Cd$_{3}$HgSe$_{4}$ in P-43m was studied in r2SCAN+rVV10 shifted to the HSE06 gap, where its direct absorption at 589 nm equals 7.9 per μm and its efficiency of an ideal solar cell 0.5 μm thick by direct absorption equals 31.1 %.
Within DFT-r2SCAN, Sn$_{4}$AlAu$_{3}$Ba$_{2}$ in P-4m2 is found to have a states at the Fermi level per eV per atom of its element (Ba 5d) of 0.33, a states at the Fermi level per eV per atom of its element (Au 5d) of 0.11, a states at the Fermi level per eV per atom of its element (Al 3p) of 0.15, a states at the Fermi level per eV per atom of its element (Sn 5s) of 0.054 and a states at the Fermi level per eV per atom of its element (Sn 5p) of 0.46.